First-principles data

| Formula | System | Functional | Remark | Solute segregation energy to the energetically preferred site from a substitutional site in bulk CoSi (negative if bound) [eV] |
|---|---|---|---|---|
| Co-site Al at the commensurate B20 CoSi(001)/TiN(111) heterointerface, Ti-terminated on the TiN side | interfacial solute density of one atom per 1.15 nm², 6:15 surface cells in coincidence at 0°, TiN side strained by 1.5% and -2.4% | RPBE | not checked against measurements; an idealized interface, with no sites tried inside the TiN; the interface was relaxed in a higher electronic state | -1.24 |